Simulation summary

Q: What does transition-state theory with Eckart tunneling on ωB97M-V//ωB97X-D3(BJ) give for the bimolecular gas-phase exchange RhCl(PF₃)₂ + Si₂H₆ → RhH(PF₃)₂ + SiH₃SiH₂Cl (remark: not checked against measurements; overstated, as the saddle lies below the reactants; the pair may be trapped as a complex)?
A: The log10 of the rate constant in cm³ molecule⁻¹ s⁻¹ (100 °C, high-pressure limit) is -9.7, the log10 of the rate constant in cm³ molecule⁻¹ s⁻¹ (200 °C, high-pressure limit) is -9.7, the log10 of the rate constant in cm³ molecule⁻¹ s⁻¹ (300 °C, high-pressure limit) is -10.1 and the log10 of the rate constant in cm³ molecule⁻¹ s⁻¹ (400 °C, high-pressure limit) is -10.7.

Q: What does transition-state theory with Eckart tunneling on ωB97M-V//ωB97X-D3(BJ) give for the silyl-transfer reaction HfF$_{4}$ + SiH$_{2}$Cl$_{2}$ → Hf(SiHCl$_{2}$)F$_{3}$ + HF in the gas phase (remark: not checked against measurements)?
A: The log10 of the rate constant in cm³ molecule⁻¹ s⁻¹ (100 °C, high-pressure limit) is -42.1, the log10 of the rate constant in cm³ molecule⁻¹ s⁻¹ (200 °C, high-pressure limit) is -36.1, the log10 of the rate constant in cm³ molecule⁻¹ s⁻¹ (300 °C, high-pressure limit) is -32.2 and the log10 of the rate constant in cm³ molecule⁻¹ s⁻¹ (400 °C, high-pressure limit) is -29.5.

Q: What does transition-state theory with Eckart tunneling on ωB97M-V//ωB97X-D3(BJ) give for the homogeneous gas reaction OsO$_{4}$ + SiH$_{4}$ → OsH(O)$_{3}$(SiH$_{3}$O) (addition route) (remark: not checked against measurements; may be far slower at low pressure)?
A: The log10 of the rate constant in cm³ molecule⁻¹ s⁻¹ (100 °C, high-pressure limit) is -32.2, the log10 of the rate constant in cm³ molecule⁻¹ s⁻¹ (200 °C, high-pressure limit) is -28.0, the log10 of the rate constant in cm³ molecule⁻¹ s⁻¹ (300 °C, high-pressure limit) is -25.2 and the log10 of the rate constant in cm³ molecule⁻¹ s⁻¹ (400 °C, high-pressure limit) is -23.2.

Task: estimate the transition-state theory with Eckart tunneling on ωB97M-V//ωB97X-D3(BJ) result for the vapor-phase conversion of HfCl$_{4}$ and SiH$_{2}$I$_{2}$ into HfCl$_{3}$I and SiH$_{2}$ClI by exchange of ligands (remark: not checked against measurements).
Answer: log10 of the rate constant in cm³ molecule⁻¹ s⁻¹ (100 °C, high-pressure limit) -26.4, log10 of the rate constant in cm³ molecule⁻¹ s⁻¹ (200 °C, high-pressure limit) -24.0, log10 of the rate constant in cm³ molecule⁻¹ s⁻¹ (300 °C, high-pressure limit) -22.4 and log10 of the rate constant in cm³ molecule⁻¹ s⁻¹ (400 °C, high-pressure limit) -21.2

Q: What does transition-state theory with Eckart tunneling on CCSD(T)//ωB97X-D3(BJ) give for the gas-phase reaction Al(CH3)3 + Si(OH)(NH2)3 → Al(OSi(NH2)3)(CH3)2 + CH4 (second reactant: a molecular model of a silanol on nitride; surface modeled: silicon nitride) (remark: not checked against measurements; overstated, as the saddle lies below the reactants)?
A: The log10 of the rate constant in cm³ molecule⁻¹ s⁻¹ (100 °C, high-pressure limit) is -11.9, the log10 of the rate constant in cm³ molecule⁻¹ s⁻¹ (200 °C, high-pressure limit) is -12.6, the log10 of the rate constant in cm³ molecule⁻¹ s⁻¹ (300 °C, high-pressure limit) is -13.1 and the log10 of the rate constant in cm³ molecule⁻¹ s⁻¹ (400 °C, high-pressure limit) is -13.4.

Task: estimate the transition-state theory with Eckart tunneling on r2SCAN-D4//ωB97X-D3(BJ) result for the gas-phase metathesis of Al(CH$_{3}$)$_{2}$Cl with SiH$_{3}$N(CH$_{3}$)$_{2}$ to form Al(N(CH$_{3}$)$_{2}$)(CH$_{3}$)Cl and SiH$_{3}$CH$_{3}$ (remark: not checked against measurements; overstated, as the saddle lies below the reactants).
Answer: log10 of the rate constant in cm³ molecule⁻¹ s⁻¹ (100 °C, high-pressure limit) -17.3, log10 of the rate constant in cm³ molecule⁻¹ s⁻¹ (200 °C, high-pressure limit) -17.2, log10 of the rate constant in cm³ molecule⁻¹ s⁻¹ (300 °C, high-pressure limit) -17.0 and log10 of the rate constant in cm³ molecule⁻¹ s⁻¹ (400 °C, high-pressure limit) -16.9

Q: What does transition-state theory with Eckart tunneling on PBE0-D3(BJ)//ωB97X-D3(BJ) give for the silyl-transfer reaction SiH$_{2}$Cl$_{2}$ + SiH$_{4}$ → SiH$_{3}$SiHCl$_{2}$ + H$_{2}$ in the gas phase (remark: not checked against measurements)?
A: The log10 of the rate constant in cm³ molecule⁻¹ s⁻¹ (100 °C, high-pressure limit) is -47.2, the log10 of the rate constant in cm³ molecule⁻¹ s⁻¹ (200 °C, high-pressure limit) is -40.0, the log10 of the rate constant in cm³ molecule⁻¹ s⁻¹ (300 °C, high-pressure limit) is -35.2 and the log10 of the rate constant in cm³ molecule⁻¹ s⁻¹ (400 °C, high-pressure limit) is -31.8.

Task: estimate the transition-state theory with Eckart tunneling on PBE0-D3(BJ)//ωB97X-D3(BJ) result for the gas-phase reaction Hf(CH3O)(MeCp)2(CH3) + SiH3OH → Hf(OSiH3)(MeCp)2(CH3) + CH3OH (second reactant: a molecular model of a lone silanol, in its smallest model; surface modeled: silica) (remark: not checked against measurements; overstated, as the saddle lies below the reactants).
Answer: log10 of the rate constant in cm³ molecule⁻¹ s⁻¹ (100 °C, high-pressure limit) -15.1, log10 of the rate constant in cm³ molecule⁻¹ s⁻¹ (200 °C, high-pressure limit) -15.3, log10 of the rate constant in cm³ molecule⁻¹ s⁻¹ (300 °C, high-pressure limit) -15.4 and log10 of the rate constant in cm³ molecule⁻¹ s⁻¹ (400 °C, high-pressure limit) -15.5

Task: estimate the transition-state theory with Eckart tunneling on PW6B95-D3(BJ)//ωB97X-D3(BJ) result for the gas-phase reaction Si(CH3)3(NHSi(CH3)3) + Si(CH3)(OSiH3)3 → Si(CH3)4 + Si(CH3)3(NHSi(OSiH3)3) (second reactant: a molecular model of a methyl; surface modeled: a low-k organosilicate) (remark: not checked against measurements).
Answer: log10 of the rate constant in cm³ molecule⁻¹ s⁻¹ (100 °C, high-pressure limit) -50.8, log10 of the rate constant in cm³ molecule⁻¹ s⁻¹ (200 °C, high-pressure limit) -44.1, log10 of the rate constant in cm³ molecule⁻¹ s⁻¹ (300 °C, high-pressure limit) -39.6 and log10 of the rate constant in cm³ molecule⁻¹ s⁻¹ (400 °C, high-pressure limit) -36.5

Task: estimate the transition-state theory with Eckart tunneling on PW6B95-D3(BJ)//ωB97X-D3(BJ) result for the gas-phase reaction Si(OCH3)3(CH2CH2CH3) + cyclo[OSiH2OSiH2OSiH2] → Si(OCH3)2(CH2CH2CH3)(OSiH2OSiH2OSiH2OCH3) (second reactant: a molecular model of a siloxane ring of three Si; surface modeled: silica) (remark: not checked against measurements; a lower saddle may exist).
Answer: log10 of the rate constant in cm³ molecule⁻¹ s⁻¹ (100 °C, high-pressure limit) -21.8, log10 of the rate constant in cm³ molecule⁻¹ s⁻¹ (200 °C, high-pressure limit) -20.8, log10 of the rate constant in cm³ molecule⁻¹ s⁻¹ (300 °C, high-pressure limit) -20.1 and log10 of the rate constant in cm³ molecule⁻¹ s⁻¹ (400 °C, high-pressure limit) -19.5

Task: estimate the transition-state theory with Eckart tunneling on r2SCAN-D4//ωB97X-D3(BJ) result for the gas-phase reaction Si(CH3)3(NHSi(CH3)3) + SiH3NHSiH3 → Si(CH3)3(N(SiH3)2) + Si(CH3)3(NH2) (second reactant: a molecular model of an imide bridge; surface modeled: silicon nitride) (remark: not checked against measurements).
Answer: log10 of the rate constant in cm³ molecule⁻¹ s⁻¹ (100 °C, high-pressure limit) -36.5, log10 of the rate constant in cm³ molecule⁻¹ s⁻¹ (200 °C, high-pressure limit) -32.4, log10 of the rate constant in cm³ molecule⁻¹ s⁻¹ (300 °C, high-pressure limit) -29.8 and log10 of the rate constant in cm³ molecule⁻¹ s⁻¹ (400 °C, high-pressure limit) -27.9

Q: What does transition-state theory with Eckart tunneling on PW6B95-D3(BJ)//ωB97X-D3(BJ) give for the gas-phase oxygen transfer MoO2(acac)2 + CO → MoO(acac)2 + CO2 (acac: acetylacetonate) (remark: the same calculation in ωB97M-V missed its lab check on rates; spin-contaminated)?
A: The log10 of the rate constant in cm³ molecule⁻¹ s⁻¹ (100 °C, high-pressure limit) is -29.6, the log10 of the rate constant in cm³ molecule⁻¹ s⁻¹ (200 °C, high-pressure limit) is -26.3, the log10 of the rate constant in cm³ molecule⁻¹ s⁻¹ (300 °C, high-pressure limit) is -24.1 and the log10 of the rate constant in cm³ molecule⁻¹ s⁻¹ (400 °C, high-pressure limit) is -22.5.

Task: estimate the transition-state theory with Eckart tunneling on CCSD(T)//ωB97X-D3(BJ) result for the gas-phase silylation ZnCl2 + SiHCl3 → Zn(SiCl3)Cl + HCl (remark: not checked against measurements; its basis overbinds saddles with such heavy atoms, so the barrier is probably too low).
Answer: log10 of the rate constant in cm³ molecule⁻¹ s⁻¹ (100 °C, high-pressure limit) -39.6, log10 of the rate constant in cm³ molecule⁻¹ s⁻¹ (200 °C, high-pressure limit) -33.9, log10 of the rate constant in cm³ molecule⁻¹ s⁻¹ (300 °C, high-pressure limit) -30.2 and log10 of the rate constant in cm³ molecule⁻¹ s⁻¹ (400 °C, high-pressure limit) -27.6

Q: What does transition-state theory with Eckart tunneling on PW6B95-D3(BJ)//ωB97X-D3(BJ) give for the gas-phase abstraction Rh(cod)Cp + CH3 → Rh(cyclo[CH2CH2CHCHCH2CHCHCH])Cp + CH4 (cod: 1,5-cyclooctadiene) (remark: not checked against measurements)?
A: The log10 of the rate constant in cm³ molecule⁻¹ s⁻¹ (100 °C, high-pressure limit) is -15.9, the log10 of the rate constant in cm³ molecule⁻¹ s⁻¹ (200 °C, high-pressure limit) is -15.4, the log10 of the rate constant in cm³ molecule⁻¹ s⁻¹ (300 °C, high-pressure limit) is -15.0 and the log10 of the rate constant in cm³ molecule⁻¹ s⁻¹ (400 °C, high-pressure limit) is -14.7.

Task: estimate the transition-state theory with Eckart tunneling on PBE0-D3(BJ)//ωB97X-D3(BJ) result for the protonolysis reaction MoOF$_{4}$(g) + HCl(g) → MoOClF$_{3}$(g) + HF(g) (remark: the same calculation in ωB97M-V missed its lab check on rates; part of the path wasn't followed, so the barrier may be higher).
Answer: log10 of the rate constant in cm³ molecule⁻¹ s⁻¹ (100 °C, high-pressure limit) -19.6, log10 of the rate constant in cm³ molecule⁻¹ s⁻¹ (200 °C, high-pressure limit) -18.2, log10 of the rate constant in cm³ molecule⁻¹ s⁻¹ (300 °C, high-pressure limit) -17.2 and log10 of the rate constant in cm³ molecule⁻¹ s⁻¹ (400 °C, high-pressure limit) -16.6

Task: estimate the transition-state theory with Eckart tunneling on PBE0-D3(BJ)//ωB97X-D3(BJ) result for the gas-phase abstraction Ga(CH3)3 + CH3 → Ga(CH2)(CH3)2 + CH4.
Answer: log10 of the rate constant in cm³ molecule⁻¹ s⁻¹ (100 °C, high-pressure limit) -16.1, log10 of the rate constant in cm³ molecule⁻¹ s⁻¹ (200 °C, high-pressure limit) -15.4, log10 of the rate constant in cm³ molecule⁻¹ s⁻¹ (300 °C, high-pressure limit) -14.8 and log10 of the rate constant in cm³ molecule⁻¹ s⁻¹ (400 °C, high-pressure limit) -14.4

Task: estimate the transition-state theory with Eckart tunneling on r2SCAN-D4//ωB97X-D3(BJ) result for the gas-phase reaction MoF6 + Si(OH)(NH2)3 → Mo(OSi(NH2)3)F5 + HF (second reactant: a molecular model of a silanol on nitride; surface modeled: silicon nitride) (remark: not checked against measurements).
Answer: log10 of the rate constant in cm³ molecule⁻¹ s⁻¹ (100 °C, high-pressure limit) -19.2, log10 of the rate constant in cm³ molecule⁻¹ s⁻¹ (200 °C, high-pressure limit) -18.5, log10 of the rate constant in cm³ molecule⁻¹ s⁻¹ (300 °C, high-pressure limit) -17.9 and log10 of the rate constant in cm³ molecule⁻¹ s⁻¹ (400 °C, high-pressure limit) -17.6

Q: What does transition-state theory with Eckart tunneling on ωB97M-V//ωB97X-D3(BJ) give for H + Ga(C$_{2}$H$_{5}$)$_{3}$ → H$_{2}$ + Ga(C$_{2}$H$_{4}$)(C$_{2}$H$_{5}$)$_{2}$ (abstraction, gas phase)?
A: The log10 of the rate constant in cm³ molecule⁻¹ s⁻¹ (100 °C, high-pressure limit) is -14.1, the log10 of the rate constant in cm³ molecule⁻¹ s⁻¹ (200 °C, high-pressure limit) is -13.4, the log10 of the rate constant in cm³ molecule⁻¹ s⁻¹ (300 °C, high-pressure limit) is -13.0 and the log10 of the rate constant in cm³ molecule⁻¹ s⁻¹ (400 °C, high-pressure limit) is -12.6.

Task: estimate the transition-state theory with Eckart tunneling on PBE0-D3(BJ)//ωB97X-D3(BJ) result for the silyl-transfer reaction AlF$_{3}$ + SiH$_{4}$ → Al(SiH$_{3}$)F$_{2}$ + HF in the gas phase (remark: not checked against measurements).
Answer: log10 of the rate constant in cm³ molecule⁻¹ s⁻¹ (100 °C, high-pressure limit) -31.5, log10 of the rate constant in cm³ molecule⁻¹ s⁻¹ (200 °C, high-pressure limit) -27.3, log10 of the rate constant in cm³ molecule⁻¹ s⁻¹ (300 °C, high-pressure limit) -24.6 and log10 of the rate constant in cm³ molecule⁻¹ s⁻¹ (400 °C, high-pressure limit) -22.6

Q: What does transition-state theory with Eckart tunneling on ωB97M-V//ωB97X-D3(BJ) (ωB97X-V for some structures) give for the gas-phase reaction Ru(C6H6) + Si(OH)(NH2)3 → RuH(OSi(NH2)3)(C6H6) (second reactant: a molecular model of a silanol on nitride; surface modeled: silicon nitride) (remark: not checked against measurements; another of the model's groups binds in the highest saddle, which may lie too low; needs a change of spin, so may be far slower; overstated, as the saddle lies below the reactants)?
A: The log10 of the rate constant in cm³ molecule⁻¹ s⁻¹ (100 °C, singlet path, high-pressure limit) is -9.6, the log10 of the rate constant in cm³ molecule⁻¹ s⁻¹ (200 °C, singlet path, high-pressure limit) is -9.7, the log10 of the rate constant in cm³ molecule⁻¹ s⁻¹ (300 °C, singlet path, high-pressure limit) is -10.6 and the log10 of the rate constant in cm³ molecule⁻¹ s⁻¹ (400 °C, singlet path, high-pressure limit) is -11.4.

Task: estimate the transition-state theory with Eckart tunneling on r2SCAN-D4//ωB97X-D3(BJ) result for the SiCl$_{3}$ + NH$_{3}$ abstraction channel of the gas-phase SiHCl$_{3}$ + NH$_{2}$ reaction.
Answer: log10 of the rate constant in cm³ molecule⁻¹ s⁻¹ (100 °C, high-pressure limit) -12.3, log10 of the rate constant in cm³ molecule⁻¹ s⁻¹ (200 °C, high-pressure limit) -12.3, log10 of the rate constant in cm³ molecule⁻¹ s⁻¹ (300 °C, high-pressure limit) -12.3 and log10 of the rate constant in cm³ molecule⁻¹ s⁻¹ (400 °C, high-pressure limit) -12.3

Task: estimate the transition-state theory with Eckart tunneling on PBE0-D3(BJ)//ωB97X-D3(BJ) result for the gas-phase reaction HfCpCl3 + Si(OH)3(Si(OH)3) → Hf(Si(OH)3)CpCl2 + SiCl(OH)3 (second reactant: a molecular model of an oxygen vacancy, which is an Si-Si bond; surface modeled: silica) (remark: not checked against measurements; another of the model's groups binds in the highest saddle, which may lie too low; a far lower saddle may exist).
Answer: log10 of the rate constant in cm³ molecule⁻¹ s⁻¹ (100 °C, high-pressure limit) -25.0, log10 of the rate constant in cm³ molecule⁻¹ s⁻¹ (200 °C, high-pressure limit) -23.7, log10 of the rate constant in cm³ molecule⁻¹ s⁻¹ (300 °C, high-pressure limit) -22.9 and log10 of the rate constant in cm³ molecule⁻¹ s⁻¹ (400 °C, high-pressure limit) -22.2

Task: estimate the transition-state theory with Eckart tunneling on PBE0-D3(BJ)//ωB97X-D3(BJ) result for the protonolysis reaction TaF$_{5}$ + (CH$_{3}$)$_{3}$CNH$_{2}$ → Ta((CH$_{3}$)$_{3}$CNH)F$_{4}$ + HF in the gas phase (remark: the same calculation in ωB97M-V missed its lab check on rates; the pair may be trapped as a complex).
Answer: log10 of the rate constant in cm³ molecule⁻¹ s⁻¹ (100 °C, high-pressure limit) -20.4, log10 of the rate constant in cm³ molecule⁻¹ s⁻¹ (200 °C, high-pressure limit) -19.1, log10 of the rate constant in cm³ molecule⁻¹ s⁻¹ (300 °C, high-pressure limit) -18.2 and log10 of the rate constant in cm³ molecule⁻¹ s⁻¹ (400 °C, high-pressure limit) -17.5

Task: estimate the transition-state theory with Eckart tunneling on PW6B95-D3(BJ)//ωB97X-D3(BJ) result for the vapor-phase conversion of Ti(CH$_{3}$)Cl$_{3}$ and SiH$_{2}$Cl$_{2}$ into TiCl$_{4}$ and SiH$_{2}$ClCH$_{3}$ by exchange of ligands (remark: not checked against measurements).
Answer: log10 of the rate constant in cm³ molecule⁻¹ s⁻¹ (100 °C, high-pressure limit) -29.6, log10 of the rate constant in cm³ molecule⁻¹ s⁻¹ (200 °C, high-pressure limit) -26.7, log10 of the rate constant in cm³ molecule⁻¹ s⁻¹ (300 °C, high-pressure limit) -24.9 and log10 of the rate constant in cm³ molecule⁻¹ s⁻¹ (400 °C, high-pressure limit) -23.5

Q: What does transition-state theory with Eckart tunneling on PW6B95-D3(BJ)//ωB97X-D3(BJ) give for the gas-phase reaction HfCl4 + Si(OCH3)(OSiH3)3 → Hf(CH3O)Cl3 + SiCl(OSiH3)3 (second reactant: a molecular model of a methoxy group; surface modeled: silica) (remark: not checked against measurements; another of the model's groups binds in the highest saddle, which may lie too low; overstated, as the saddle lies below the reactants)?
A: The log10 of the rate constant in cm³ molecule⁻¹ s⁻¹ (100 °C, high-pressure limit) is -17.3, the log10 of the rate constant in cm³ molecule⁻¹ s⁻¹ (200 °C, high-pressure limit) is -17.3, the log10 of the rate constant in cm³ molecule⁻¹ s⁻¹ (300 °C, high-pressure limit) is -17.2 and the log10 of the rate constant in cm³ molecule⁻¹ s⁻¹ (400 °C, high-pressure limit) is -17.1.

Task: estimate the transition-state theory with Eckart tunneling on ωB97M-V//ωB97X-D3(BJ) result for the gas-phase reaction Si(CH3)2(N(CH3)2)2 + Si(OCH3)(OSiH3)3 → Si(CH3)2(N(CH3)2)(OSi(OSiH3)3) + N(CH3)3 (second reactant: a molecular model of a methoxy group; surface modeled: silica) (remark: not checked against measurements).
Answer: log10 of the rate constant in cm³ molecule⁻¹ s⁻¹ (100 °C, high-pressure limit) -55.3, log10 of the rate constant in cm³ molecule⁻¹ s⁻¹ (200 °C, high-pressure limit) -47.4, log10 of the rate constant in cm³ molecule⁻¹ s⁻¹ (300 °C, high-pressure limit) -42.3 and log10 of the rate constant in cm³ molecule⁻¹ s⁻¹ (400 °C, high-pressure limit) -38.6

Task: estimate the transition-state theory with Eckart tunneling on ωB97M-V//ωB97X-D3(BJ) result for the gas-phase oxidative addition Ir(acac)(CO)2 + HI → IrH(acac)I(CO)2 (acac: acetylacetonate) (remark: this method missed its lab check on rates; may be far slower at low pressure).
Answer: log10 of the rate constant in cm³ molecule⁻¹ s⁻¹ (100 °C, high-pressure limit) -18.2, log10 of the rate constant in cm³ molecule⁻¹ s⁻¹ (200 °C, high-pressure limit) -17.2, log10 of the rate constant in cm³ molecule⁻¹ s⁻¹ (300 °C, high-pressure limit) -16.6 and log10 of the rate constant in cm³ molecule⁻¹ s⁻¹ (400 °C, high-pressure limit) -16.1

Q: What does transition-state theory with Eckart tunneling on PBE0-D3(BJ)//ωB97X-D3(BJ) give for the gas-phase protolysis Ir(EtCp)(chd) + CH3OH → Ir(CH3O)(chd) + EtCpH (EtCpH: 1-ethylcyclopentadiene, chd: 1,3-cyclohexadiene) (remark: the same calculation in ωB97M-V missed its lab check on rates; part of the path wasn't followed, so the barrier may be higher)?
A: The log10 of the rate constant in cm³ molecule⁻¹ s⁻¹ (100 °C, high-pressure limit) is -33.5, the log10 of the rate constant in cm³ molecule⁻¹ s⁻¹ (200 °C, high-pressure limit) is -29.5, the log10 of the rate constant in cm³ molecule⁻¹ s⁻¹ (300 °C, high-pressure limit) is -26.8 and the log10 of the rate constant in cm³ molecule⁻¹ s⁻¹ (400 °C, high-pressure limit) is -25.0.

Task: estimate the transition-state theory with Eckart tunneling on ωB97M-V//ωB97X-D3(BJ) result for the gas-phase ligand exchange Pt(acac)2 + BH3 → PtH(acac) + BH2OC(CH3)(CHC(CH3)(O)) (acac: acetylacetonate) (remark: not checked against measurements; the pair may be trapped as a complex).
Answer: log10 of the rate constant in cm³ molecule⁻¹ s⁻¹ (100 °C, high-pressure limit) -17.4, log10 of the rate constant in cm³ molecule⁻¹ s⁻¹ (200 °C, high-pressure limit) -16.5, log10 of the rate constant in cm³ molecule⁻¹ s⁻¹ (300 °C, high-pressure limit) -15.9 and log10 of the rate constant in cm³ molecule⁻¹ s⁻¹ (400 °C, high-pressure limit) -15.5

Task: estimate the transition-state theory with Eckart tunneling on PW6B95-D3(BJ)//ωB97X-D3(BJ) result for the gas-phase ligand exchange Ir(MeCp)(chd) + AlH3 → IrH(chd) + AlH2(MeCp) (chd: 1,3-cyclohexadiene) (remark: not checked against measurements; in ωB97M-V at 300 °C it's limited by the products' separation, so only an upper bound).
Answer: log10 of the rate constant in cm³ molecule⁻¹ s⁻¹ (100 °C, high-pressure limit) -27.5, log10 of the rate constant in cm³ molecule⁻¹ s⁻¹ (200 °C, high-pressure limit) -23.1, log10 of the rate constant in cm³ molecule⁻¹ s⁻¹ (300 °C, high-pressure limit) -20.1 and log10 of the rate constant in cm³ molecule⁻¹ s⁻¹ (400 °C, high-pressure limit) -18.1

Task: estimate the transition-state theory with Eckart tunneling on ωB97M-V//ωB97X-D3(BJ) result for the gas-phase ligand exchange Rh(acac)(cod) + AlH3 → RhH(cod) + AlH2(acac) (acac: acetylacetonate, cod: 1,5-cyclooctadiene) (remark: not checked against measurements; in ωB97M-V at 300 °C it's limited by collisions, so only an upper bound; a lower saddle may exist; overstated, as the saddle lies below the reactants; the pair may be trapped as a complex).
Answer: log10 of the rate constant in cm³ molecule⁻¹ s⁻¹ (100 °C, high-pressure limit) -9.4, log10 of the rate constant in cm³ molecule⁻¹ s⁻¹ (200 °C, high-pressure limit) -9.3, log10 of the rate constant in cm³ molecule⁻¹ s⁻¹ (300 °C, high-pressure limit) -9.3 and log10 of the rate constant in cm³ molecule⁻¹ s⁻¹ (400 °C, high-pressure limit) -9.2

Q: What does transition-state theory with Eckart tunneling on PBE0-D3(BJ)//ωB97X-D3(BJ) give for the protonolysis reaction Rh(CH$_{2}$CHCH$_{2}$)$_{3}$(g) + HI(g) → Rh(CH$_{2}$CHCH$_{2}$)$_{2}$I(g) + CH$_{3}$CHCH$_{2}$(g) (remark: the same calculation in ωB97M-V missed its lab check on rates)?
A: The log10 of the rate constant in cm³ molecule⁻¹ s⁻¹ (100 °C, high-pressure limit) is -15.4, the log10 of the rate constant in cm³ molecule⁻¹ s⁻¹ (200 °C, high-pressure limit) is -15.1, the log10 of the rate constant in cm³ molecule⁻¹ s⁻¹ (300 °C, high-pressure limit) is -14.9 and the log10 of the rate constant in cm³ molecule⁻¹ s⁻¹ (400 °C, high-pressure limit) is -14.7.